crystal	symmetry	theory	bulk-to-shear modulus ratio	speed of sound (longitudinal) [km/s]	S-wave velocity VS [km/s]	Debye sound velocity vD [km/s]	characteristic Debye temperature Θ [K]	amorphous limit of the lattice thermal conductivity [W m⁻¹ K⁻¹]
orthorhombic ordered CdSe0.25S0.75	Pmn21	r2SCAN+rVV10	3.95	4.02	1.75	1.97	199	0.48